First-principles data

Within harmonic transition-state theory on rev-vdW-DF2, Si2H6* dissociation to 2 SiH3* on Ru(0001) pre-covered with 11.8 Si atoms/nm² (1.02 nm² cell) (remark: this method missed its lab check on clean surfaces' barriers; the surface itself rearranges; the layer rearranges into a lower form than its reference; the layer has a lower arrangement that the search missed; a lower path, on which other bonds change too, may exist) is found to have a log₁₀(k_−1/s⁻¹), reverse step, per site with θ = 1 for each reacting adsorbate, T = 300 °C of -8.7.